Simulation summary

a Bi monomer at a close-packed step on V(110) was studied in transition-state theory on PBEsol (remark: the same calculation in r2SCAN+rVV10 missed its lab check on barriers; the adatom is metastable, as it's lower once it enters or rearranges the surface; a lower route may have been missed; the prefactor is assumed, and may be tenfold off), where its per-path rate constant for interlayer exchange down the step at 25 °C equals 160000 s⁻¹, its per-path rate constant for interlayer exchange down the step at 100 °C equals 3.6e+06 s⁻¹, its per-path rate constant for interlayer exchange down the step at 250 °C equals 1.3e+08 s⁻¹ and its per-path rate constant for interlayer exchange down the step at 400 °C equals 9.3e+08 s⁻¹.
Within transition-state theory on r²SCAN+rVV10, a Mg monomer at a close-packed step on Ag(100) (remark: this method missed its lab check on barriers; the prefactor is assumed, and may be tenfold off) is found to have a per-path rate constant for interlayer exchange down the step at 25 °C of 1.2e+06 s⁻¹, a per-path rate constant for interlayer exchange down the step at 100 °C of 2.5e+07 s⁻¹, a per-path rate constant for interlayer exchange down the step at 250 °C of 8.1e+08 s⁻¹ and a per-path rate constant for interlayer exchange down the step at 400 °C of 5.6e+09 s⁻¹.
a Mg monomer at a close-packed step on Au(100) was studied in transition-state theory on r²SCAN+rVV10 (remark: this method missed its lab check on barriers; the prefactor is assumed, and may be tenfold off), where its per-path rate constant for interlayer exchange down the step at 25 °C equals 2.1e+07 s⁻¹, its per-path rate constant for interlayer exchange down the step at 100 °C equals 2.6e+08 s⁻¹, its per-path rate constant for interlayer exchange down the step at 250 °C equals 4.6e+09 s⁻¹ and its per-path rate constant for interlayer exchange down the step at 400 °C equals 2.3e+10 s⁻¹.
an Al monomer at a close-packed step on Ta(110) was studied in transition-state theory on RPBE with PBEsol's prefactor (remark: the same calculation in r2SCAN+rVV10 missed its lab check on barriers; the prefactor is assumed, and may be tenfold off), where its per-path rate constant for interlayer exchange down the step at 25 °C equals 58000 s⁻¹, its per-path rate constant for interlayer exchange down the step at 100 °C equals 2.2e+06 s⁻¹, its per-path rate constant for interlayer exchange down the step at 250 °C equals 1.4e+08 s⁻¹ and its per-path rate constant for interlayer exchange down the step at 400 °C equals 1.4e+09 s⁻¹.
an isolated Rh adatom at an Sn-alloyed A-type step edge on Rh(111) (Sn in alternate edge sites) was studied in transition-state theory on PBEsol (remark: the same calculation in r2SCAN+rVV10 missed its lab check on barriers; the added element's arrangement is assumed; the prefactor is assumed, and may be tenfold off; only a scale, as the barrier is under 3 kT), where its per-path rate constant for interlayer exchange down the step at 400 °C equals 2.4e+11 s⁻¹.
Within transition-state theory on RPBE with PBEsol's prefactor, an isolated Bi adatom at the B-type step (triangular microfacet) on Hf(0001) (remark: the same calculation in r2SCAN+rVV10 missed its lab check on barriers; the program warned about an electronic state; the prefactor is assumed, and may be tenfold off) is found to have a per-path rate constant for interlayer exchange down the step at 25 °C of 6.9e+07 s⁻¹, a per-path rate constant for interlayer exchange down the step at 100 °C of 4.8e+08 s⁻¹, a per-path rate constant for interlayer exchange down the step at 250 °C of 4.3e+09 s⁻¹ and a per-path rate constant for interlayer exchange down the step at 400 °C of 1.5e+10 s⁻¹.
Within transition-state theory on PBEsol with r²SCAN+rVV10's prefactor, an isolated Al adatom at an Sb-alloyed A-type step edge on Al(111) (Sb in alternate edge sites) (remark: the same calculation in r2SCAN+rVV10 missed its lab check on barriers; the adatom is metastable, as it's lower once it enters or rearranges the surface; the added element's arrangement is assumed; the prefactor is assumed, and may be tenfold off; only a scale, as the barrier is under 3 kT) is found to have a per-path rate constant for interlayer exchange down the step at 25 °C of 8e+11 s⁻¹, a per-path rate constant for interlayer exchange down the step at 100 °C of 1.1e+12 s⁻¹, a per-path rate constant for interlayer exchange down the step at 250 °C of 1.5e+12 s⁻¹ and a per-path rate constant for interlayer exchange down the step at 400 °C of 1.8e+12 s⁻¹.
a single Sn adatom at an A step (with a square microfacet) of Cu(111) was studied in transition-state theory on RPBE with r²SCAN+rVV10's prefactor (remark: the same calculation in r2SCAN+rVV10 missed its lab check on barriers; the prefactor is assumed, and may be tenfold off), where its per-path rate constant for interlayer exchange down the step at 25 °C equals 1.1e+09 s⁻¹, its per-path rate constant for interlayer exchange down the step at 100 °C equals 4.4e+09 s⁻¹, its per-path rate constant for interlayer exchange down the step at 250 °C equals 2.2e+10 s⁻¹ and its per-path rate constant for interlayer exchange down the step at 400 °C equals 5.4e+10 s⁻¹.
a single Al adatom at an A step (with a square microfacet) of Ti(0001) was studied in transition-state theory on RPBE with PBEsol's prefactor (remark: the same calculation in r2SCAN+rVV10 missed its lab check on barriers; the prefactor is assumed, and may be tenfold off), where its per-path rate constant for interlayer exchange down the step at 25 °C equals 2.7e+07 s⁻¹, its per-path rate constant for interlayer exchange down the step at 100 °C equals 3e+08 s⁻¹, its per-path rate constant for interlayer exchange down the step at 250 °C equals 4.6e+09 s⁻¹ and its per-path rate constant for interlayer exchange down the step at 400 °C equals 2.1e+10 s⁻¹.
a W monomer at a close-packed step on Pt(100) was studied in transition-state theory on RPBE with r²SCAN+rVV10's prefactor (remark: the same calculation in r2SCAN+rVV10 missed its lab check on barriers; the adatom is metastable, as it's lower once it enters or rearranges the surface; the prefactor is assumed, and may be tenfold off; only a scale, as the barrier is under 3 kT), where its per-path rate constant for interlayer exchange down the step at 100 °C equals 2.1e+11 s⁻¹, its per-path rate constant for interlayer exchange down the step at 250 °C equals 4.6e+11 s⁻¹ and its per-path rate constant for interlayer exchange down the step at 400 °C equals 7.2e+11 s⁻¹.
a single Pt adatom at an A step (with a square microfacet) of Pd(111) was studied in transition-state theory on r²SCAN+rVV10 with PBEsol's prefactor (remark: this method missed its lab check on barriers; the adatom is metastable, as it's lower once it enters or rearranges the surface; the slab's magnetism may be an artefact; the prefactor is assumed, and may be tenfold off; only a scale, as the barrier is under 3 kT), where its per-path rate constant for interlayer exchange down the step at 400 °C equals 9.7e+10 s⁻¹.
Within transition-state theory on r²SCAN+rVV10 with PBEsol's prefactor, an isolated Cu adatom at the B-type step (triangular microfacet) on Ru(0001) (remark: this method missed its lab check on barriers; the program warned about an electronic state; the slab's magnetism may be an artefact; the prefactor is assumed, and may be tenfold off) is found to have a per-path rate constant for interlayer exchange down the step at 25 °C of 5.6e-06 s⁻¹, a per-path rate constant for interlayer exchange down the step at 100 °C of 0.019 s⁻¹ and a per-path rate constant for interlayer exchange down the step at 250 °C of 200 s⁻¹.